Formula; Space group; System; Theory; Remark; Result
Fe6Co2PtNi; P4mm; Al substituting for Fe (next to 8 Fe), 8.33% Al; optPBE-vdW; -; "density of states N(E) averaged over approximately EF ± 0.4 eV 0.874 states/eV per atom; spin polarization around the Fermi energy -51.95 %; total spin magnetic moment of the cell 36.59 μB; maximum atom-resolved spin moment 2.761 μB"
rhombohedral TiNbMo4Ru2 (11-20); R-3m; film thickness 8.8 Å; r2SCAN; -; density of states N(E) averaged over approximately EF ± 0.2 eV 0.892 states/eV per atom
tetragonal Y5RhAu4 (110); P4/mmm; film thickness 10.0 Å; r2SCAN; doubtful; density of states N(E) averaged over approximately EF ± 0.2 eV 0.695 states/eV per atom
tetragonal TaV2Ga; P4/mmm; -; optPBE-vdW; -; density of states N(E) averaged over approximately EF ± 0.4 eV 0.874 states/eV per atom